1. RhLaSi2 [No. 63]: DFT (PBEsol) lowest optical phonon frequency at Γ (imaginary shown as negative) 78.93 1/cm
2. Ag2PdSnF8 [P-1]: SevenNet-0 (machine-learned potential) (remark: doubtful: it relaxed to a cell whose proportions differ from the given one's by over 8%) lowest optical phonon frequency at Γ (imaginary shown as negative) 21.36 1/cm
3. Ca2PbI6 [P-31m], neutral H interstitial, 27-atom cell: mBEEF total spin moment per cell 1 Bohr magnetons, maximum site-projected spin moment 0.240 Bohr magnetons
4. BaVSnF6 [P1]: DFT (PBEsol) maximum site-projected spin moment 2.225 Bohr magnetons
5. WNb2TaS8 [No. 160], V_S^{0} defect (site 6 of 8), 36-atom supercell, referenced to the pure elements: vdW-DF-cx (remark: doubtful: it includes the strain energy of another functional's geometry) E_f 2.97 eV
6. NiRuTi2Sb2 [No. 122]: SevenNet-l3i5 (machine-learned potential) (remark: without LO-TO splitting) highest-frequency Γ mode without LO–TO splitting 242 1/cm
7. 1T-hafnium(IV) telluride [No. 164], Fe_Hf defect, 1 of 9 replaced: rVV10 ΔE_sub 2.95 eV
8. Cd2Mg2Se3Te [No. 5], Cu_Cd defect, 8.33% Cu doping: r2SCAN meta-GGA a 13.66 Å, unit cell dimension b 6.129 Å, unit-cell parameter c 6.123 Å, mean dopant-site bond length (CN = 4) 2.488 Å, volume change per atom -1.268 %
9. Y2SrBaF10 [No. 12]: PET-MAD-S 1.6 (machine-learned potential) maximum zone-centre vibrational frequency of the computational cell 546.3 1/cm
10. Au3Pd4Y [No. 51], Pt_Au defect (site 2 of 3), 1 of 12 replaced: MS0 (remark: doubtful: it includes the strain energy of another functional's geometry) ΔE_sub 0.20 eV
11. Ga2In2PAs3 [No. 6], P_In^{0} defect (site 2 of 4), 32-atom simulation cell: r2SCAN meta-GGA mean radial shift ⟨Δr⟩ of the defect's first neighbours (negative if inward) -0.106 Å, greatest distance moved by any host atom 0.200 Å
12. AlAg2(010) surface [No. 8], slab thickness = 7.3 Å: r2SCAN meta-GGA (remark: doubtful) near-Fermi-level density of states (DOS, window half-width ≈ 0.2 eV) 0.285 states/eV per atom
13. GaMnMoN [No. 164], Mn_Ga^{0} defect, 32-atom simulation cell: PBEsol+DMFT maximum dynamically screened moment of a d shell in the paramagnetic state 3.476 Bohr magnetons, maximum equal-time d-shell moment 3.646 Bohr magnetons
14. Sn2In2Cu(010) surface [No. 15], slab thickness = 11.5 Å: PET-OMAD-S (machine-learned potential) surface formation energy 0.42 J m⁻²
15. Pd4Hf3Ge2Si2 [No. 12], Zr_Hf defect (13-fold site), 1 of 9 replaced: DFT (PBEsol) ΔE_sub -0.27 eV
16. CdCa2PAs [No. 36]: r2SCAN meta-GGA formation energy per atom -1.10 eV per atom
17. Pb3Se2Te [No. 164]: SevenNet-0 (machine-learned potential) formation energy per atom -0.53 eV per atom
18. Sc5Bi [Cmmm], (010) surface, 7.0 Å film: WC electron work function 2.79 eV
19. Ni3TiSi4 [No. 26], Sb_Si defect (site 3 of 4), 12.5% Sb doping: r2SCAN meta-GGA near-Fermi-level density of states (DOS, window half-width ≈ 0.4 eV) 0.419 states/eV per atom
20. AlInLa [No. 157], Al_i^{0} defect, 27-atom simulation cell: OFR2 (remark: doubtful: the cells may differ in a second way, such as a distortion that only some of them made, so their differences needn't come from the stated change) near-Fermi-level density of states (DOS, window half-width ≈ 0.4 eV) 0.454 states/eV per atom
21. Au2CaGeS2Se2 [No. 5]: HSE06+D3(BJ) computed widest band gap in the vicinity of the Fermi level 1.446 eV, computed HOMO-LUMO gap 1.446 eV
22. MoTiN(100) surface [No. 129], slab thickness = 4.6 Å: r2SCAN meta-GGA mean NN distance 1.999 Å, film thickness (nucleus to nucleus) 2.970 Å, shortest interatomic distance d_min 1.928 Å
23. WNbTa2C3(11-20) surface [No. 160], slab thickness = 6.2 Å: HSE06 hybrid DFT near-Fermi-level density of states (DOS, window half-width ≈ 0.2 eV) 0.408 states/eV per atom
24. CaRh3Ga2 [P6/mmm]: HSE06 hybrid DFT near-Fermi-level density of states (DOS, window half-width ≈ 0.4 eV) 0.382 states/eV per atom